First-principles data

Compound; Space group; Case; Theory; Remark; Result
H_i defect in amorphous In-Ga-Zn oxide, cation ratio In:Ga:Zn = 1:3:2; -; 168-atom sample no. 8; DD-PBE0 + transition-state theory with r²SCAN prefactors; "a learned potential made the glass; the activation energy is too high, to judge by measurements"; "log10 of the defect diffusion coefficient in cm²/s for charge state +1 at 100 °C -17.3; log10 of the defect diffusion coefficient in cm²/s for charge state +1 at 200 °C -14.0; log10 of the defect diffusion coefficient in cm²/s for charge state +1 at 300 °C -11.8; log10 of the defect diffusion coefficient in cm²/s for charge state +1 at 400 °C -10.3"
reaction cyclo[CCCHCHCH]* → CHCHCCCH* on Co/Si-terminated CoSi(100) precovered with 16.2 Si per nm²; -; 1.17 nm² cell; r²SCAN+rVV10//rev-vdW-DF2; "not checked against measurements; the surface itself rearranges; the layer rearranges into a lower form than its reference; an adsorbed state may be short-lived; the layer is metastable; the slab's lower magnetic state isn't used"; energy of reaction with all species adsorbed separately 1.27 eV
regular In–O bond near the interface between amorphous In₂O₃ and amorphous HfO₂ on top of it; -; 0.5 Å into the amorphous In2O3 from interface 1, total charge 0, reaction: among the atoms of In-O + H2, a step that breaks In-O, In-O, In-O, In-O, In-O, In-O and H-H and forms In-O, In-O, In-O, In-H, In-H, In-O, In-O, In-O and O-H; RPBE; "one path at one site in one model; a more direct path may be much lower; not checked against measurements"; saddle-point energy relative to the neutral site and H₂ at infinite separation 2.44 eV
oxidative addition PtCl₂(CO)(g) + H₂(g) → PtH₂Cl₂(CO)(g); -; -; PW6B95-D3(BJ)//ωB97X-D3(BJ); the same calculation in ωB97M-V missed its lab check on activation energies; enthalpy change at 298 K from the separated reactants to the singlet activated complex of step 2 of 2 4.0 kJ/mol
HNMe2 adsorbed on a free monolayer of h-BN; -; coverage 0.74 per nm², intact; r²SCAN+rVV10; -; "net charge of the adsorbed species by Bader partitioning 0.02 e; adsorption-induced vacuum level shift -0.33 eV"
α-cristobalite SiO₂(101) with a surface fluorine density of 4.9 nm⁻²; -; "etch step (*O)SiF3 + CF4(g) → *OCF3 + SiF4(g) (CF4 breaking the last Si-O back bond; once the site has reacted with 2 HF), 1.63 nm² cell"; HSE06-D3(BJ)//r²SCAN+rVV10; -; position of the slab's lowest empty electronic level after the step and loss of any gaseous product (vacuum level set to zero) -1.98 eV
low-density amorphous InGaZnO₄ (5.53 g/cm³); -; "O atom (neighbours Ga at 1.83 Å (which has 4 O), Ga at 1.92 Å (4 O), In at 2.06 Å (5 O); 1.38 Å from the defect) at an O vacancy (charge +2; the missing O was bonded to 1 In, 2 Ga and 1 Zn; nearest metals Ga at 2.1 Å, Ga at 2.2 Å, In at 2.5 Å, Zn at 2.8 Å and Ga at 3.7 Å)"; LAK ΔSCF on r²SCAN geometries; "not checked against measurements; a learned potential made the glass; without the cell's charged background, about 0.2 eV higher per unit of positive charge"; ΔBE(O 1s) relative to the O mean in the defect-free film 0.73 eV
reactant complex of the gas-phase abstraction Ti(N(CH3)2)3Cp + H → Ti(CH3NCH2)(N(CH3)2)2Cp + H2; -; doublet; ωB97X-D3(BJ); -; "S − ΣS(free reactants) at 298 K, 1 bar -70.0 J/(mol K); Hirshfeld fragment charge (first reactant) -0.02 e; sum of atomic spin populations over the first reactant 0.03"
sublimation Al2(C5H10N)2H4(s) → Al2(C5H10N)2H4(g) (C5H10N has SMILES C1CC[N-]CC1); -; molecular crystal, space group P21/c, 2 formula units per primitive cell; r²SCAN+rVV10//rev-vdW-DF2; the same calculation in rev-vdW-DF2 missed its lab check on differences between like compounds; "electronic energy change on sublimation (no vibrational terms) 107.7 kJ/mol; enthalpy of sublimation at 298 K 103.0 kJ/mol"
Si-N hydrolysis step in acidic wet etching of SiCN (modeled by the Si(OH)₃-NHSi(CH₃)₃ cluster) with aqueous H₃O⁺; -; 3 further explicit waters, etchant at 1 mol/L, associative path; PBE0-D3(BJ)/SMD//B3LYP-D4; "this method missed its lab check; the change with temperature is unreliable; ωB97M-V's Si-N barriers are far below those from measured etch rates"; "log10 of the reaction rate per bond in 1/s from the Eyring equation at 80 °C with 1 M etchant 5.6; log10 of the reaction rate per bond in 1/s from the Eyring equation at 160 °C with 1 M etchant 4.9"
Cl⁺ elimination from RhCl(CO)⁺ in vacuum to yield Rh(CO); -; -; ωB97M-V//ωB97X-D3(BJ); not checked against measurements; dissociation energy D_0 7.16 eV
4H-SiC; -; defect pair of the carbon self-interstitial and a scandium atom occupying a silicon lattice site, 4H polytype, charge +1, Cs symmetry; RPBE at r²SCAN's lattice; -; length of the defect's C-C bond 1.280 angstrom
amorphous oxide of Ga and Zn in the atomic ratio 1:1; -; O atom (bonded to 1 Ga and 2 Zn at 1.83 to 1.95 Å), defect-free, quenched sample 2; LAK on r²SCAN geometries; "such values missed their lab check; a learned potential made the glass"; ¹⁷O quadrupole coupling C_Q (eQV_zz/h) 3.45 MHz
amorphous HfO2 with 6.7 OH per nm²; -; O atom (bonded to N) of intact adsorbed N2O, coverage 0.84 per nm²; r²SCAN ΔSCF on r²SCAN+rVV10 geometries; "its lab check passed, but had no case like this; one small patch, and a learned potential made the glass; less sure, as electrons probably drifted into a level that the hole pulls down"; "EB(O 1s) (adsorbate-free surface E_vac = 0, calibrated to one experimental line) 540.17 eV; binding energy offset of the oxygen 1s photoemission peak from the substrate's own peak 5.82 eV; final-state (screening) contribution to the O 1s binding energy shift from the substrate line 1.53 eV"
amorphous In2O3; -; "O atom (bonded to 4 In; 2.59 Å from the defect) at interstitial H (charge -1; as H on metal; nearest metals In at 1.9 Å, In at 2.0 Å, In at 2.9 Å, In at 3.0 Å and In at 3.2 Å)"; DFT-r2SCAN; "not checked against measurements; a learned potential made the glass; usually not the lowest form at this charge; without the cell's charged background, about 0.2 eV higher per unit of positive charge; with the core hole its sign may differ"; "initial-state oxygen 1s core-electron binding energy minus its mean value in the film without defects 0.08 eV; defect-induced initial-state shift in the O 1s binding energy of the same atom -0.25 eV"
a-Ga₂O₃; -; "O atom (neighbours Ga at 1.85 Å (which has 3 O), Ga at 1.87 Å (5 O), Ga at 1.99 Å (6 O); 2.9 Å from the defect) at an O vacancy holding one H (charge 0; as H on metal; the missing O was bonded to 3 Ga; nearest metals Ga at 1.6 Å, Ga at 1.8 Å, Ga at 2.0 Å, Ga at 3.2 Å and Ga at 3.4 Å)"; LAK on r²SCAN geometries; "a learned potential made the glass; this form is never the stable one in HSE06"; "s contribution to the local spin moment in the PAW sphere 0.006 electrons; spin-up minus spin-down p occupancy of the atom's PAW sphere 0.065 electrons"
Mo(110) surface with a 1/2 ML (2×1) oxygen overlayer in threefold sites; -; O atom (bonded to C and Hf, and to Mo of the surface) of intact adsorbed Hf(OMe)4, coverage 0.89 per nm²; RPBE ΔSCF on r²SCAN+rVV10 geometries; its lab check passed, but had no case like this; O 1s binding energy (referenced to the Fermi level, calibrated to one measured line) 531.50 eV
Si on the Sc site at the coincidence interface between Al₃Sc(111) and N-terminated TiN(111); -; one solute atom per 0.87 nm², matched at 1:4 surface cells, rotated by 0°, TiN strained by -3.4% and -3.4%; DFT-PBEsol; "not checked against measurements; an idealized interface, with no sites tried inside the TiN"; segregation energy at the most stable site, relative to a substitutional site in bulk Al₃Sc (negative = favorable segregation) -0.71 eV
SiHI₃ adsorbed on the Cu (111) facet; -; -; detailed balance with unit sticking on rev-vdW-DF2; "this method missed its lab check on binding energies; some starts fell apart, so it may be short-lived"; "log10 of the thermal desorption rate constant k_des in s⁻¹ at 200 °C 8.0; log10 of the thermal desorption rate constant k_des in s⁻¹ at 300 °C 9.4; log10 of the thermal desorption rate constant k_des in s⁻¹ at 400 °C 10.4"
YAG (Y₃Al₅O₁₂); Ia3̄d; nitrogen atom occupying an oxygen lattice site; r²SCAN with HSE06 band edges; "the host's gap may be too narrow; this method missed its lab check"; "transition level ε(1+/0) measured from the VBM 1.67 eV; donor ionization energy (1+/0) 4.59 eV; acceptor ionization energy (0/1−) 2.85 eV; transition level ε(0/1−) measured down from the CBM 3.41 eV"
Al(110) surface carrying 4.4 adsorbed oxygen atoms per nm², with no termination before adsorption; -; 0.90 nm² cell; r²SCAN+rVV10; a rebuilt layer, which a real surface needn't reach; number of broken back bonds per cell 13
Si-Si oxidation step for SiGe in aqueous H₂O₂ (cluster model: Si(GeH₃)₂(OH)-SiH₃); -; 3 further explicit waters, etchant at 1 mol/L, multistep oxidation; PBE0-D3(BJ)/SMD//B3LYP-D4; "this method missed its lab check; the change with temperature is unreliable"; log10 of the reaction rate per bond in 1/s from the Eyring equation at 80 °C with 1 M etchant -3.2
Ag; Fm3̄m; unsupported nanowire of diameter 0.57 nm with its axis along [100], made, 6 atoms per repeat; PBEsol + non-self-consistent spin-orbit coupling on rescaled r²SCAN geometries; -; density of states at the Fermi level 0.251 states/(eV atom)
clean AlN (101̄0) facet; -; "reaction Al(CH3)3(g) → Al(CH3)2* + CH3* (dissociative adsorption; Al(CH3)2 goes to the N atom and CH3 to the Al atom) at two bonded surface atoms (bare Al and bare N), 1.23 nm² cell"; HSE06-D3(BJ)//r²SCAN+rVV10; r2SCAN+rVV10 missed its lab check on barriers; "forward reaction barrier from the adsorbed state 0.07 eV; saddle-point energy relative to the separated reactants -3.17 eV; reverse barrier 0.17 eV"
amorphous oxide of In and Zn in the atomic ratio 1:1; -; "O atom (bonded to 4 In; 2.66 Å from the defect) at an O vacancy holding one H (charge +1; as H on metal; the missing O was bonded to 4 In; nearest metals In at 2.1 Å, In at 2.1 Å, In at 2.4 Å, In at 2.5 Å and In at 3.6 Å)"; DFT-r2SCAN; "not checked against measurements; a learned potential made the glass; without the cell's charged background, about 0.2 eV higher per unit of positive charge; with the core hole its sign may differ"; "initial-state oxygen 1s core-electron binding energy minus its mean value in the film without defects -0.33 eV; defect-induced initial-state shift in the O 1s binding energy of the same atom 0.32 eV"
anosovite-type Ta₃N₅; -; carbon interstitial defect; DFT-r2SCAN; -; "d_min(C–N), q = +4 1.35 angstrom; d_min(C–N), q = +2 1.35 angstrom"
Al(N(CH3)2)2(CH3) adsorbed on Al-terminated Al3Ti(110); -; -; r²SCAN+rVV10//rev-vdW-DF2; the same calculation in rev-vdW-DF2 missed its lab check on binding energies; "harmonic-oscillator adsorption free energy at 10 Pa, 200 °C -1.16 eV; harmonic-oscillator adsorption free energy at 10 Pa, 300 °C -0.82 eV; harmonic-oscillator adsorption free energy at 10 Pa, 400 °C -0.49 eV"
the aqueous cleavage of the In-N bond of [In(OH)3-NH2]⁻ (a cluster model of InN in an alkali) by HF2⁻; -; 3 further explicit waters, etchant at 1 mol/L, a path on which the metal first binds the new group; r²SCAN-D4/SMD//B3LYP-D4; "this method missed its lab check; continuum solvation is poor at so high a charge; the metal has fewer neighbors than in many solids, so may react far more easily than its film; the metal may hold too few waters; ωB97M-V's barriers on metals are below measured ones"; "Gibbs free energy of activation ΔG‡ at 25 °C for the greatest climb from the reactants or any previously reached minimum 29.9 kJ/mol; log10 of the reaction rate per bond in 1/s from the Eyring equation at 25 °C with 1 M etchant 7.5"
amorphous In-Zn oxide (In:Zn = 1:3); -; "Zn atom (bonded to 4 O; 3.64 Å from the defect) at an O vacancy (charge +2; the missing O was bonded to 2 In and 2 Zn; nearest metals In at 1.6 Å, Zn at 2.8 Å, In at 2.8 Å, Zn at 3.2 Å and Zn at 3.2 Å)"; DFT-r2SCAN; "such values missed their lab check; a learned potential made the glass; includes a lasting rearrangement of the glass"; "⁶⁷Zn C_Q 21.5 MHz; quadrupolar asymmetry 0.76"
t-phase Hf₀.₅Zr₀.₅O₂ (space group P42/nmc) with 9.38 cation% Y and 9.38 cation% P; -; stress-free, one quasi-random Hf13Zr13Y3P3O64 cell; DFT (LDA); "not checked against measurements; the tetragonal cell is distorted, and is tetragonal only on average"; "shortest axis of the pseudocubic unit cell 5.033 angstrom; bpc (apc ≤ bpc ≤ cpc) 5.075 angstrom; largest pseudocubic lattice parameter 5.122 angstrom"
Lu3Cu4Ge4; Immm; r2SCAN structure, axes a < b < c; r²SCAN+SOC; -; average Fermi velocity 6.66 ×10⁵ m/s
Pca2₁ ZrO₂ with 6.25% Te on the cation sites; -; stress-free, one quasi-random Zr30Te2O64 cell, uniform polarization reversal with the polar and spacer layers swapping roles; DFT-PBEsol; not checked against measurements; "reaction energy of polarization switching, E_final − E_initial, without dopant rearrangement 0.0 meV per formula unit; spontaneous polarisation along c, taken as half the switched charge 50.4 μC/cm²"